Computed values

When a neutral vacant nickel site (Va_Ni) (next to 10 Ni and 2 Sn) in Ni5Sn (space group R32) (24-atom cell) is calculated with PBEsol+DMFT, the largest persistent d-electron local moment in the paramagnet is 0.274 Bohr magnetons and the max. instantaneous d moment is 1.025 Bohr magnetons.
When the Fe7Co(100) surface (space group I4/mmm) (4.0 Å film) is calculated with PBEsol+DMFT, the largest persistent d-electron local moment in the paramagnet is 2.466 Bohr magnetons and the max. instantaneous d moment is 2.717 Bohr magnetons.
We ran PBEsol+DMFT on Ta3W2Fe (space group P4/mmm) and found that its largest persistent d-electron local moment in the paramagnet is 0.517 Bohr magnetons and its max. instantaneous d moment is 1.828 Bohr magnetons.
We ran PBEsol+DMFT on the MnFeAl2(110) surface (space group Cmcm) (12.2 Å film) and found that its largest persistent d-electron local moment in the paramagnet is 2.931 Bohr magnetons and its max. instantaneous d moment is 3.199 Bohr magnetons.
When RbNiBr3 (space group P63/mmc) is calculated with PBEsol+DMFT (remark: not the ground state), the largest persistent d-electron local moment in the paramagnet is 1.874 Bohr magnetons and the max. instantaneous d moment is 1.908 Bohr magnetons.
We ran PBEsol+DMFT on a vanadium-on-copper substitution in chalcopyrite CuAlS2 (space group I-42d) (1 in 10) and found that its largest persistent d-electron local moment in the paramagnet is 3.695 Bohr magnetons and its max. instantaneous d moment is 3.768 Bohr magnetons.
We ran PBEsol+DMFT on a cadmium-on-manganese substitution (Cd_Mn) in Heusler MnCo2Ge (12.5% Cd) and found that its largest persistent d-electron local moment in the paramagnet is 3.424 Bohr magnetons and its max. instantaneous d moment is 3.603 Bohr magnetons.
We ran PBEsol+DMFT on a cobalt-on-arsenic substitution (Co_As) (3-fold site) in As2Se3 (space group C2/m) (1 in 12) and found that its largest persistent d-electron local moment in the paramagnet is 0.212 Bohr magnetons and its max. instantaneous d moment is 1.314 Bohr magnetons.
We ran PBEsol+DMFT on Cr3N2 (space group R-3c) and found that its largest persistent d-electron local moment in the paramagnet is 0.398 Bohr magnetons and its max. instantaneous d moment is 2.002 Bohr magnetons.
We ran PBEsol+DMFT on a nickel-on-platinum substitution (Ni_Pt) in FePtSb6 (space group C2/m) (1 in 4) and found that its largest persistent d-electron local moment in the paramagnet is 0.087 Bohr magnetons and its max. instantaneous d moment is 1.600 Bohr magnetons.
We ran PBEsol+DMFT on a neutral vacant platinum site (Va_Pt) (site 1 of 2) in MoVPt2Se8 (space group P2) (24-atom cell) and found that its largest persistent d-electron local moment in the paramagnet is 0.280 Bohr magnetons and its max. instantaneous d moment is 1.833 Bohr magnetons.
When a neutral V-on-Bi antisite (site 2 of 2) in Bi4V2O11 (space group P-1) (34-atom cell) is calculated with PBEsol+DMFT, the largest persistent d-electron local moment in the paramagnet is 1.935 Bohr magnetons and the max. instantaneous d moment is 2.159 Bohr magnetons.
When MnCoB2 (space group Pmc21) is calculated with PBEsol+DMFT, the largest persistent d-electron local moment in the paramagnet is 1.082 Bohr magnetons and the max. instantaneous d moment is 2.174 Bohr magnetons.
We ran PBEsol+DMFT on Cr substituting for Ti in TiIrSi (space group Pnma) (1 in 8) and found that its largest persistent d-electron local moment in the paramagnet is 2.876 Bohr magnetons and its max. instantaneous d moment is 3.275 Bohr magnetons.
We ran PBEsol+DMFT on a tungsten-on-chromium substitution (W_Cr) in CrMnRh4Al2 (space group P4/mmm) (1 in 4) and found that its largest persistent d-electron local moment in the paramagnet is 3.942 Bohr magnetons and its max. instantaneous d moment is 4.049 Bohr magnetons.
We ran PBEsol+DMFT on Ni substituting for Ag in LaAgCdP2 (space group P3m1) (1 in 9) and found that its largest persistent d-electron local moment in the paramagnet is 0.769 Bohr magnetons and its max. instantaneous d moment is 1.076 Bohr magnetons.
We ran PBEsol+DMFT on the CoNi(11-20) surface (space group P-6m2) (4.9 Å film) and found that its largest persistent d-electron local moment in the paramagnet is 1.664 Bohr magnetons and its max. instantaneous d moment is 1.892 Bohr magnetons.
We ran PBEsol+DMFT on Fe15PdB8 (space group Imm2) and found that its largest persistent d-electron local moment in the paramagnet is 1.408 Bohr magnetons and its max. instantaneous d moment is 2.160 Bohr magnetons.
We ran PBEsol+DMFT on Ga substituting for Ir in L10 VIr (space group P4/mmm) (25% Ga) and found that its largest persistent d-electron local moment in the paramagnet is 0.310 Bohr magnetons and its max. instantaneous d moment is 1.888 Bohr magnetons.
We ran PBEsol+DMFT on NiFe2Se4 (space group C2/m) and found that its largest persistent d-electron local moment in the paramagnet is 0.694 Bohr magnetons, its max. instantaneous d moment is 1.852 Bohr magnetons and its mass enhancement m*/m is 1.735.
We ran PBEsol+DMFT on Mo substituting for Zn in ZnTe (space group P6422) (1 in 12) and found that its largest persistent d-electron local moment in the paramagnet is 2.016 Bohr magnetons and its max. instantaneous d moment is 2.408 Bohr magnetons.
We ran PBEsol+DMFT on V2NbTa2C5 (space group R-3m) and found that its largest persistent d-electron local moment in the paramagnet is 0.198 Bohr magnetons and its max. instantaneous d moment is 1.772 Bohr magnetons.
When a vanadium-on-manganese substitution in Cu2Sb-type MnAlGe (1 in 8) is calculated with PBEsol+DMFT, the largest persistent d-electron local moment in the paramagnet is 2.259 Bohr magnetons and the max. instantaneous d moment is 2.755 Bohr magnetons.
We ran PBEsol+DMFT on the (110) surface of PdCrO4 (space group I41md) (4.5 Å film) and found that its largest persistent d-electron local moment in the paramagnet is 0.049 Bohr magnetons and its max. instantaneous d moment is 1.683 Bohr magnetons.
When the V3Fe2(110) surface (space group P4/mmm) (4.1 Å film) is calculated with PBEsol+DMFT, the largest persistent d-electron local moment in the paramagnet is 0.523 Bohr magnetons, the max. instantaneous d moment is 1.997 Bohr magnetons and the mass enhancement m*/m is 1.422.
We ran PBEsol+DMFT on an iridium-on-cobalt substitution (Ir_Co) (site 1 of 5) in Co5NiCu4 (space group P3m1) (20% Ir) and found that its largest persistent d-electron local moment in the paramagnet is 1.153 Bohr magnetons and its max. instantaneous d moment is 1.721 Bohr magnetons.
We ran PBEsol+DMFT on Heusler Co2MnGa (space group Fm-3m) and found that its largest persistent d-electron local moment in the paramagnet is 3.292 Bohr magnetons and its max. instantaneous d moment is 3.505 Bohr magnetons.
When Li35CoO36 (space group R-3m) is calculated with PBEsol+DMFT, the largest persistent d-electron local moment in the paramagnet is 1.922 Bohr magnetons and the max. instantaneous d moment is 1.965 Bohr magnetons.
When Ni5AsSe2 (space group Fmmm) is calculated with PBEsol+DMFT, the largest persistent d-electron local moment in the paramagnet is 0.112 Bohr magnetons, the max. instantaneous d moment is 1.020 Bohr magnetons and the mass enhancement m*/m is 1.421.
We ran PBEsol+DMFT on Sc2IrCo (space group P4/mmm) and found that its largest persistent d-electron local moment in the paramagnet is 0.350 Bohr magnetons and its max. instantaneous d moment is 1.462 Bohr magnetons.
We ran PBEsol+DMFT on TiRu2Pt2Al3 (space group P4mm) and found that its largest persistent d-electron local moment in the paramagnet is 0.000 Bohr magnetons and its max. instantaneous d moment is 1.533 Bohr magnetons.
When MnFe7B8 (space group Cm) is calculated with PBEsol+DMFT, the largest persistent d-electron local moment in the paramagnet is 1.338 Bohr magnetons and the max. instantaneous d moment is 2.229 Bohr magnetons.